Within r²SCAN+rVV10, a C atom (in C5H5; bonded to H and 2 C; one of 4 alike) of reacted MgCp2 (split into C5H5Mg (on O) and C5H5 (on Si)) on dehydrated a-SiO2 (strained, exposed Si sites, 1.4 free OH nm⁻²) (0.69 nm⁻² coverage) (remark: one small patch, and a learned potential made the glass; the surface is metastable, as it has a lower form; other products may be lower) is found to have a r(C-H) of 1.08 Å, a shortest C-C bond distance of 1.36 Å, an upper end of the C–C bond-length range of 1.45 Å and a vertical distance above the highest heavy atom of the adsorbate-free surface of 1.3 Å.